Cu4As [I4/m] by WC -> density of states within about 0.2 eV of the Fermi level 0.296 states/eV per atom